crystal	space group	case	functional	remark	result
orthorhombic SrIrO$_{3}$	Cmcm	-	r2SCAN	-	main component V$_{zz}$ of the EFG tensor at Ir 5.62 ×10²¹ V/m²; η$_{Q}$(Ir) 0.68
Sc5Hf5Sn6	Amm2	-	r2SCAN	-	energy difference E$_{non}$-AM − E$_{AM}$ between the most stable non-altermagnetic and altermagnetic orders 0.6 meV per magnetic atom
rhombohedral Zr$_{2}$NbMn$_{9}$	R-3m	-	r2SCAN + SOC	-	m$_{orb}$(Zr) for M ∥ a -0.008 μ_B; orbital moment μ$_{L}$ of Zr for spins parallel to [0.50 1 −0.02] -0.009 μ_B
orthorhombic BiO(NO$_{3}$) (bismuthyl nitrate)	Pcca	substitutional Cl impurity at the O site, Wyckoff position 4c at (0, 0.51, 0.25)	r2SCAN+rVV10 with HSE06 band edges	-	zero-phonon line for electron capture in charge state 0 2.10 eV
rhombohedral Cd$_{3}$MnI$_{8}$	R-3m	-	r2SCAN + SOC	-	MAE density 0.0002 MJ/m³; magnetocrystalline anisotropy energy 0.0006 meV per magnetic atom
trigonal RbNaIrCl$_{6}$	P312	-	r2SCAN+rVV10	-	main component V$_{zz}$ of the EFG tensor at Ir 36.8 ×10²¹ V/m²; η$_{Q}$(Ir) 0.03; magnitude of the Ir quadrupole coupling constant 726 MHz; highest nuclear quadrupole resonance frequency of iridium 363 MHz
cubic CuF$_{3}$ (copper trifluoride)	Im-3	T = 600 K	r2SCAN	-	median heat-carrier MFP 7.4 nm; median speed of heat-carrying phonons 2.6 km/s; median heat-carrier lifetime 2.4 ps
orthorhombic BaNb$_{2}$O$_{6}$ (barium metaniobate)	Pbam	substitutional Pm impurity at the Ba site, in the growth regime where the defect forms most readily	r2SCAN with HSE06 band edges	further charges may be stable	formation energy ΔE$_{f}$ with the Fermi level at the center of the bandgap -0.58 eV
rhombohedral NiIr$_{3}$B$_{3}$	R-3	-	r2SCAN	-	main component V$_{zz}$ of the EFG tensor at Ir 14.3 ×10²¹ V/m²; η$_{Q}$(Ir) 0.86
tetragonal Al$_{4}$CON$_{2}$	I-42m	-	r2SCAN	signs depend on the cell's orientation	electronic contribution to the Pockels coefficient r$_{41}$ 0.09 pm/V; electronic contribution to the Pockels coefficient r$_{63}$ 0.09 pm/V
magnesite (MgCO3)	R-3c	Sc on Mg's site, in the growth that favours it most	r2SCAN with HSE06 band edges	-	formation energy ΔE$_{f}$ with the Fermi level at the center of the bandgap 0.43 eV
orthorhombic HfCr$_{2}$CP	Cmcm	-	r2SCAN + SOC	-	MAE density 0.069 MJ/m³; magnetocrystalline anisotropy energy 0.013 meV per magnetic atom
cubic ZrCoIrIn	F-43m	iridium-193 Mössbauer spectra	r2SCAN	-	Ir quadrupole splitting -0.11 mm/s; main component V$_{zz}$ of the EFG tensor at Ir -0.68 ×10²¹ V/m²; η$_{Q}$(Ir) 0.00
LaAuAsO	P4/nmm	-	r2SCAN	-	main component V$_{zz}$ of the EFG tensor at Au 2.25 ×10²¹ V/m²; η$_{Q}$(Au) 0.00
Ca2ThSi8O20	I422	Nb on Th's site	r2SCAN with HSE06 band edges	-	(+1/0) thermodynamic transition level above the valence band edge 3.13 eV; (+1/0) thermodynamic transition level below the conduction band edge 3.66 eV; (0/−1) thermodynamic transition level above the valence band edge 5.57 eV; (0/−1) thermodynamic transition level below the conduction band edge 1.22 eV
trigonal NiAu$_{2}$Sb$_{6}$	P-31m	-	r2SCAN+rVV10	-	magnitude of the Au quadrupole coupling constant 51.5 MHz; highest nuclear quadrupole resonance frequency of gold 25.8 MHz
CoPd6Au	P4/mmm	-	r2SCAN	-	avg. Bader vol. (Co) 11.0 Å3; avg. Bader vol. (Pd) 15.2 Å3; avg. Bader vol. (Au) 17.2 Å3
orthorhombic Fe$_{5}$Pt	Cmmm	-	r2SCAN + SOC	-	orbital moment of Pt for c-axis magnetisation 0.120 μ_B; Pt orbital moment for magnetization along the b axis 0.122 μ_B
tetragonal CaYAg	I4mm	-	r2SCAN	-	Drude plasma frequency 3.14 eV; r.m.s. Fermi speed 3.98 ×10⁵ m/s; ρ·λ 21.6 ×10⁻¹⁶ Ω m²; lowest Drude plasma frequency 2.71 eV; maximum plasma frequency 3.33 eV; electrical resistivity times electron mean free path (ρ·λ) for transport along the best axis 19.7 ×10⁻¹⁶ Ω m²
CdSb-type zinc monoarsenide	-	substitutional Se impurity at the As site	HSE06	-	(+1/−1) thermodynamic transition level above the valence band edge 0.70 eV; (+1/−1) thermodynamic transition level below the conduction band edge 0.20 eV
amorphous Sc0.7Ga0.3O1.5 on Si	-	-	r2SCAN	a learned potential made the glass; this method failed its lab check	dielectric layer mass density 4.095 g/cm3; electronic contribution to the insulator's dielectric constant 3.966
tetragonal KAuTe$_{2}$	P4/mbm	-	r2SCAN+rVV10	-	magnitude of the Au quadrupole coupling constant 351 MHz; highest nuclear quadrupole resonance frequency of gold 178 MHz
orthorhombic LaYGa$_{2}$O$_{6}$	Pmc2$_{1}$	-	r2SCAN	-	h⁺ polaron eff. mass 10 m_e
tetragonal VRhPdCu	P4mm	-	r2SCAN + SOC	-	MAE density 1.50 MJ/m³; magnetocrystalline anisotropy energy 0.51 meV per magnetic atom